Computed values

We ran DFT-PBE on RuNi2Si6 in P-3m1, no. 164 and found that its formation enthalpy is -0.35 eV/atom. We ran optB88-vdW on Cs2AuInBr6 in I4/mmm, no. 139 and found that its formation enthalpy is -1.39 eV/atom. When MoCo2 in Fd-3m, no. 227 is calculated with LAK (remark: doubtful: it includes the strain energy of another functional's geometry), the formation enthalpy is 0.17 eV/atom. When WMoS2Se2 in Pm, no. 6 is calculated with DFT (r2SCAN) (remark: doubtful: it includes the strain energy of another functional's geometry), the formation enthalpy is -0.80 eV/atom.